{"formula": "clean (111) surface of iridium", "case": "tricarbonyl(trimethylenemethane)ruthenium adsorbed on a full inhibitor layer of (dimethylamino)trimethylsilane (bound by SiMe3(NMe2) → SiC5H14N* + ½ H2; 1.9 per nm²), less one molecule per cell,, lateral cell area: 1.59 nm²", "xc": "transition-state theory on rev-vdW-DF2//r²SCAN+rVV10", "remark": "not checked against measurements; with estimated vibrations", "Arrhenius Ea for molecular desorption at 250 °C [eV]": 0.97, "log10 of the rate constant for non-dissociative desorption in s⁻¹ at 150 °C": 7.3, "log10 of the rate constant for non-dissociative desorption in s⁻¹ at 250 °C": 9.5, "log10 of the rate constant for non-dissociative desorption in s⁻¹ at 350 °C": 11.0}
{"formula": "bare TiN(100)", "case": "reaction [CH3O]* + Mo(cht)(CO)3 → [CH3O]Mo(cht)(CO)2* + CO (Mo(cht)(CO)3 = tricarbonyl(cycloheptatriene)molybdenum) at a full inhibitor layer of trimethoxy(propyl)silane (bound by Si(nPr)(OMe)3 → SiC5H13O2* + CH3O*; 1.7 per nm²), 1.78 nm² cell, gas at 10 Pa", "xc": "transition-state theory on r²SCAN+rVV10", "remark": "not checked against measurements; a spectator ligand has slipped on or left its metal; an unconfirmed saddle; the separated products may be too high; with estimated vibrations", "log10(net TOF / s⁻¹) at 150 °C, without competing reactions": -14.2, "log10(net TOF / s⁻¹) at 250 °C, without competing reactions": -12.1, "log10(net TOF / s⁻¹) at 350 °C, without competing reactions": -10.7}
{"formula": "clean (111) surface of copper", "case": "reaction NiCp2 → C10H9Ni* + H* (by C-H scission; NiCp2 = bis(cyclopentadienyl)nickel) at a full inhibitor layer of aniline (bound by aniline → C6H6N* + ½ H2; 5.4 per nm²), supercell area 1.48 nm², p_gas = 10 Pa", "xc": "transition-state theory on rev-vdW-DF2//r²SCAN+rVV10", "remark": "not checked against measurements; a surface atom is drawn up, over an unknown barrier; from a constrained structure, not a true saddle; its electronic state is in doubt; with estimated vibrations", "Arrhenius activation energy for reaction from the adsorbed state (250 °C) [eV]": 2.85, "lg(k/s⁻¹) for the reaction starting from the adsorbed state, 250 °C": -14.3, "log10 γ (γ = reaction probability per collision) at 250 °C": -28.5}
{"formula": "amorphous HfO2 with 6.7 OH per 100 Å² of surface", "case": "octylphosphonic acid adsorbed, supercell area 2.39 nm², p_gas = 10 Pa", "xc": "transition-state theory on optB88-vdW//r²SCAN+rVV10", "remark": "not checked against measurements; one patch of a glass that a learned potential made", "log10 of the equilibrium site occupancy (fraction of sites) by the intact molecule at 250 °C, neglecting reactions": 0.0}
{"formula": "clean (0001) surface of ruthenium", "case": "H2O adsorbed on a full inhibitor layer of 2,2,6,6-tetramethyl-3,5-heptanedione (enol) (bound by Hthd → C11H19O2* + ½ H2; 1.9 per nm²), lateral cell area: 1.57 nm²", "xc": "RPBE//r²SCAN+rVV10", "remark": "r2SCAN+rVV10 missed its lab check on layers' densities and losses; the reference surface relaxed to a lower form", "molecular adsorption energy (negative if bound) [eV]": -0.41}
{"formula": "non-crystalline Si3N4 with 4.3 surface NH2 and 4.3 surface NH per square nanometer", "case": "reaction N-H* + CCTBA → N-Co2(CO)6(C6H10·H)* (with further changes of bonds; CCTBA = dicobalt hexacarbonyl tert-butylacetylene), lateral cell area: 1.16 nm²", "xc": "HSE06-D3(BJ)//r²SCAN+rVV10", "remark": "r2SCAN+rVV10 missed its lab check on barriers; a higher saddle may lie on the way; a lower path may exist; its edge-sharing tetrahedra may be unusually reactive; one patch of a glass that a learned potential made; the slab has a lower form", "TS energy relative to separated reactants [eV]": 1.17}
{"formula": "hydroxylated monoclinic ZrO2 (-111) surface with a bridging OH density of 4.5 nm⁻²", "case": "reaction C2H5O* + H2 → EtOH + H* at a full inhibitor layer of ethanol (bound by EtOH + OH* → C2H5O* + H2O; 4.5 per nm²), supercell area 1.33 nm², p_gas = 10 Pa", "xc": "transition-state theory on optB88-vdW//r²SCAN+rVV10", "remark": "r2SCAN+rVV10 missed its lab check on layers' densities and losses", "log10(net TOF / s⁻¹) at 150 °C, without competing reactions": -18.3, "log10(net TOF / s⁻¹) at 250 °C, without competing reactions": -13.5, "log10(net TOF / s⁻¹) at 350 °C, without competing reactions": -10.2, "log10(net TOF / s⁻¹) at 450 °C, without competing reactions": -7.9}
{"formula": "amorphous SiO2 with 4.1 OH per nm²", "case": "reaction O-H* + HfCl4 → O-HfCl3* + HCl at a full inhibitor layer of (dimethylamino)dimethyl(3,3,3-trifluoropropyl)silane (bound by SiMe2(C2H4CF3)(NMe2) + H* → SiC5H10F3* + C2H7N; 2.1 per nm²), less one molecule per cell,, 1.45 nm² cell, gas at 10 Pa", "xc": "transition-state theory on optB88-vdW//r²SCAN+rVV10", "remark": "not checked against measurements; one patch of a glass that a learned potential made; the slab has a lower form; with estimated vibrations", "Arrhenius activation energy for reaction from the adsorbed state (250 °C) [eV]": 0.55, "lg(k/s⁻¹) for the reaction starting from the adsorbed state, 250 °C": 7.9, "common logarithm of the rate coefficient for the reverse process (per second) at 250 °C": 9.6, "Arrhenius activation energy for desorption of the gaseous product at 250 °C [eV]": 0.37, "log10 of the first-order rate constant for desorption of the gaseous product in s⁻¹ at 250 °C": 12.1, "log10 γ (γ = reaction probability per collision) at 250 °C": -0.4}
{"formula": "clean (110) surface of tungsten", "case": "reaction [C6H5N]H* + HfCp(OMe)3 → [C6H5N]Hf(C5H5)(OMe)2* + MeOH (HfCp(OMe)3 = (cyclopentadienyl)trimethoxohafnium) at a full inhibitor layer of aniline (bound by aniline → C6H6N* + ½ H2; 2.7 per nm²), supercell area 1.48 nm², p_gas = 10 Pa", "xc": "transition-state theory on optB88-vdW//r²SCAN+rVV10", "remark": "not checked against measurements; with estimated vibrations", "Arrhenius activation energy for reaction from the adsorbed state (250 °C) [eV]": 0.85, "lg(k/s⁻¹) for the reaction starting from the adsorbed state, 250 °C": -1.2, "common logarithm of the rate coefficient for the reverse process (per second) at 250 °C": 11.1, "log10 γ (γ = reaction probability per collision) at 250 °C": -10.6}
{"formula": "Si(100) (2×1) reconstructed surface with every dimer atom capped by one Cl", "case": "reaction MoOCl4 → MoOCl4 (which only trades Cl with the surface, and is left with no bond to it), supercell area 1.18 nm², p_gas = 10 Pa", "xc": "transition-state theory on rev-vdW-DF2//r²SCAN+rVV10", "remark": "this method missed its lab check on sticking probabilities; a product has no bond to the surface, and might desorb; the saddle covers only part of the step", "common logarithm of the rate coefficient for the reverse process (per second) at 250 °C": 3.8}
{"formula": "amorphous WO3 surface bearing 4.1 OH groups per square nanometer, a model of the native oxide on W metal", "case": "reaction [C4H9O3P]H* + MoO2Cl2 → [C4H9O3P]MoO2Cl* + HCl at a full inhibitor layer of butylphosphonic acid (bound by BuPO3H2 + OH* → PC4H10O3* + H2O; 1.4 per nm²), less one molecule per cell,, lateral cell area: 1.46 nm²", "xc": "HSE06-D3(BJ)//r²SCAN+rVV10", "remark": "not checked against measurements; a lower path may exist; from a constrained structure, not a true saddle; one patch of a glass that a learned potential made; the products lie above the transition state", "TS energy relative to separated reactants [eV]": -0.23}
{"formula": "Si0.5Ge0.5(100), with OH on each dimer's Si and H on its Ge, on alternate sides of the row", "case": "reaction MoO2Cl2 → MoO2Cl* + Cl* (opening one of the surface's Si-Ge bonds), 1.22 nm² cell, gas at 10 Pa", "xc": "transition-state theory on optB88-vdW//r²SCAN+rVV10", "remark": "r2SCAN+rVV10 missed its lab check on sticking probabilities; a lower, reacted state exists; a structure isn't fully relaxed; its electronic state is in doubt; one random arrangement of the alloy; other bonds change too; the product can fall back, so it assumes a further step that takes 1 s; with estimated vibrations", "log10(net TOF / s⁻¹) at 150 °C, without competing reactions": -2.9, "log10(net TOF / s⁻¹) at 250 °C, without competing reactions": -5.0, "log10(net TOF / s⁻¹) at 350 °C, without competing reactions": -6.5, "log10(net TOF / s⁻¹) at 450 °C, without competing reactions": -7.5}